α-cristobalite SiO2(101) with 4.9 single silanols per nm², C atom (in C4H11NSi; bonded to 2 H, N and C; one of 2 alike) of the adsorbed product of the step O-SiH2(NEt2)* + H → O-SiH(NEt2)* + H2 (earlier: SiH2(NEt2)2 binds at O-H and loses NEt2 as HNEt2), coverage 0.61 per nm² / r2SCAN+rVV10 (remark: the product may have lower forms) / shortest C–H bond 1.09 Å / maximum bond distance r_max(C–H) 1.10 Å / r(C-N) 1.48 Å / d(C–C) 1.52 Å / height above the topmost non-hydrogen atom of the adsorbate-free surface 1.8 Å
clean Rh(111), C atom (bonded to 2 H, O and C) of intact adsorbed EtOH, coverage = 1.01/nm2 / r2SCAN+rVV10 / shortest C–H bond 1.09 Å / maximum bond distance r_max(C–H) 1.10 Å / r(C-O) 1.45 Å / d(C–C) 1.50 Å / height above the topmost non-hydrogen atom of the adsorbate-free surface 3.1 Å